Computed values

According to harmonic transition-state theory on r²SCAN+rVV10//rev-vdW-DF2, the decomposition of surface-bound CH3CHCH2 to surface-bound CH3CHCH and hydrogen adatom on Rh(211) (remark: the same calculation in rev-vdW-DF2 missed its lab check on barriers; the slab's lower magnetic state isn't used) has a log10 of the forward rate coefficient in s⁻¹ at 200 °C of 9.1, a log10 of the forward rate coefficient in s⁻¹ at 300 °C of 9.8, a log10 of the forward rate coefficient in s⁻¹ at 400 °C of 10.3, a log10 of the reverse reaction rate per site in s⁻¹ at unit coverages and 300 °C of 8.4 and a log10 γ at 300 °C, γ = reaction probability per gas-surface collision of 0.0. At the harmonic transition-state theory on RPBE//rev-vdW-DF2 level, the decomposition of surface-bound CH3C(O)2CHC(CH)O to surface-bound CH3C(O)2CHC(C)O and hydrogen adatom on Mo(110) shows a log10 of the forward rate coefficient in s⁻¹ at 200 °C of 3.6, a log10 of the forward rate coefficient in s⁻¹ at 300 °C of 5.3, a log10 of the forward rate coefficient in s⁻¹ at 400 °C of 6.5 and a log10 of the reverse reaction rate per site in s⁻¹ at unit coverages and 300 °C of 2.4. According to harmonic transition-state theory on rev-vdW-DF2, the reaction AlHBr* → AlH* + Br* on Al/Sc-terminated Al3Sc(111) (remark: this method missed its lab check on barriers) has a log10 of the forward rate coefficient in s⁻¹ at 200 °C of 10.4, a log10 of the forward rate coefficient in s⁻¹ at 300 °C of 10.8, a log10 of the forward rate coefficient in s⁻¹ at 400 °C of 11.1 and a log10 of the reverse reaction rate per site in s⁻¹ at unit coverages and 300 °C of 10.2. According to harmonic transition-state theory on r²SCAN+rVV10//rev-vdW-DF2, the surface reaction N(CH3)2* → CH3NCH2* + H* on the Si-terminated PtSi(011) surface (axes b < a < c) (remark: the same calculation in rev-vdW-DF2 missed its lab check on barriers) has a log10 of the forward rate coefficient in s⁻¹ at 200 °C of 5.3, a log10 of the forward rate coefficient in s⁻¹ at 300 °C of 6.5, a log10 of the forward rate coefficient in s⁻¹ at 400 °C of 7.3 and a log10 of the reverse reaction rate per site in s⁻¹ at unit coverages and 300 °C of 5.5. According to harmonic transition-state theory on rev-vdW-DF2, the surface reaction RuH(PF2)2(PF3)_ads → RuH(PF2)2_ads + PF3_ads over Ru(0001) (remark: this method missed its lab check on barriers; only an estimate, as no saddle converged) has a log10 of the forward rate coefficient in s⁻¹ at 200 °C of -0.9, a log10 of the forward rate coefficient in s⁻¹ at 300 °C of 1.5, a log10 of the forward rate coefficient in s⁻¹ at 400 °C of 3.3 and a log10 of the reverse reaction rate per site in s⁻¹ at unit coverages and 300 °C of 1.8. At the harmonic transition-state theory on optB88-vdW//rev-vdW-DF2 level, *SiCl3CH3 → *SiCl2CH3 + *Cl on t-MoSi2(112) (tetragonal phase, Si-terminated) (remark: the same calculation in rev-vdW-DF2 missed its lab check on barriers) shows a log10 of the forward rate coefficient in s⁻¹ at 200 °C of 4.2, a log10 of the forward rate coefficient in s⁻¹ at 300 °C of 5.6, a log10 of the forward rate coefficient in s⁻¹ at 400 °C of 6.6, a log10 of the reverse reaction rate per site in s⁻¹ at unit coverages and 300 °C of -5.5 and a log10 γ at 300 °C, γ = reaction probability per gas-surface collision of -6.1. At the harmonic transition-state theory on optB88-vdW//rev-vdW-DF2 level, the reaction TiCp(NH)* → Ti(NH)* + (Cp)* on N/Ti-terminated TiN(100) (remark: the same calculation in rev-vdW-DF2 missed its lab check on barriers) shows a log10 of the forward rate coefficient in s⁻¹ at 200 °C of -7.1, a log10 of the forward rate coefficient in s⁻¹ at 300 °C of -3.5, a log10 of the forward rate coefficient in s⁻¹ at 400 °C of -0.9 and a log10 of the reverse reaction rate per site in s⁻¹ at unit coverages and 300 °C of 11.2. According to harmonic transition-state theory on r²SCAN+rVV10//rev-vdW-DF2, the splitting of SiH2N(CH3)2* into N(CH3)2* and SiH2* on the scandium/silicon-terminated (010) face of ScSi (c the shortest axis, b the longest) (remark: the same calculation in rev-vdW-DF2 missed its lab check on barriers; the program warned about an electronic state; no saddle, as the path falls straight to the products) has a log10 of the forward rate coefficient in s⁻¹ at 200 °C of 10.8, a log10 of the forward rate coefficient in s⁻¹ at 300 °C of 11.2, a log10 of the forward rate coefficient in s⁻¹ at 400 °C of 11.4 and a log10 of the reverse reaction rate per site in s⁻¹ at unit coverages and 300 °C of 8.6. At the harmonic transition-state theory on optB88-vdW//rev-vdW-DF2 level, the decomposition of surface-bound CH3NH to surface-bound CH2NH and hydrogen adatom on Co(0001) (remark: the same calculation in rev-vdW-DF2 missed its lab check on barriers) shows a log10 of the forward rate coefficient in s⁻¹ at 200 °C of 5.9, a log10 of the forward rate coefficient in s⁻¹ at 300 °C of 7.1, a log10 of the forward rate coefficient in s⁻¹ at 400 °C of 7.9 and a log10 of the reverse reaction rate per site in s⁻¹ at unit coverages and 300 °C of 6.5. At the harmonic transition-state theory on optB88-vdW//rev-vdW-DF2 level, the bond-breaking step that turns adsorbed SiCl2N(CH3)2 into adsorbed SiClN(CH3)2 plus chlorine adatom on Ni/Si-terminated NiSi(111) (remark: the same calculation in rev-vdW-DF2 missed its lab check on barriers) shows a log10 of the forward rate coefficient in s⁻¹ at 200 °C of 3.0, a log10 of the forward rate coefficient in s⁻¹ at 300 °C of 4.7 and a log10 of the forward rate coefficient in s⁻¹ at 400 °C of 5.8. According to harmonic transition-state theory on r²SCAN+rVV10//rev-vdW-DF2, the dissociation of adsorbed Ta(NH2)F to adsorbed TaF and NH2 on N-terminated ε-TaN(10-11) (remark: the same calculation in rev-vdW-DF2 missed its lab check on barriers) has a log10 of the forward rate coefficient in s⁻¹ at 200 °C of 5.6, a log10 of the forward rate coefficient in s⁻¹ at 300 °C of 6.9, a log10 of the forward rate coefficient in s⁻¹ at 400 °C of 7.8 and a log10 of the reverse reaction rate per site in s⁻¹ at unit coverages and 300 °C of 6.4. According to harmonic transition-state theory on r²SCAN+rVV10//rev-vdW-DF2, the reaction Ir(MeCp)(cod)* → Ir(cyclo[CCH2CH2CHCHCH2CH2CH])(MeCp)* + H* on Ir(111) precovered with 5.6 NH per nm² (1.61 nm² cell, cod: 1,5-cyclooctadiene) (remark: the same calculation in rev-vdW-DF2 missed its lab check on clean surfaces' barriers; the layer has a lower arrangement that the search missed; the search may have missed a lower arrangement of the layer; may be too fast, as any rise to the separated fragments isn't counted) has a log10 of the forward rate coefficient in s⁻¹ at 200 °C of 4.2, a log10 of the forward rate coefficient in s⁻¹ at 300 °C of 5.8 and a log10 of the forward rate coefficient in s⁻¹ at 400 °C of 6.9.